Simulation summary

Within r²SCAN+rVV10 on rev-vdW-DF2 geometries, an ordered monolayer of the sulfonic acid C18H38O3S (R-SO3H → RSO3* + H*, R = octadecyl, H* on a surface anion) on clean (001) surface of monoclinic ZrO2 (remark: this kind of calculation missed its lab check; at one density or more, includes a rearrangement of the surface) is found to have a surface density that minimises the energy per molecule, of the two values 2.48 and 3.73 of 3.73 molecules/nm².
Within BEEF-vdW on rev-vdW-DF2 geometries, an ordered monolayer of the phosphonic acid C11H26NO3P (R-PO(OH)2 → RPO3H* + ½ H2, R = 11-aminoundecyl) on bare Rh(111) (remark: this kind of calculation missed its lab check) is found to have a grafting density σ with minimum energy per molecule (σ = 3.22, 4.02 or 4.6) of 3.22 molecules/nm².